Computed values

[RPBE + dilute-defect thermodynamics] iridium monosilicide (Pnma, no. 62), 0.2 at.% excess Si (remark: the same calculation in r2SCAN missed its lab check on diffusion in compounds; the perfect crystal would probably distort at 0 K; the crystal distorts easily, so it may depend on the cell; may not be converged with the cell's size): effective diffusion activation energy, interstitial Si, c direction, 300 °C, including formation and migration contributions = 1.85 eV